With PBE0-D3(BJ), we obtain for gaseous [B(OH)3]2 a d_min(B-O), central atom to ligand of 1.349 Å, a longest B-O bond length, centre to ligand of 1.384 Å, a partial charge on the central B from IAO population analysis of 0.73 e, a Bader partial charge on the B centre of 2.39 e and a M···M distance (M = central atom) of 4.112 Å.